[r²SCAN] Mg6Pd3Sn [P4/mmm]: mean atomic volume = 18.4 A^3/atom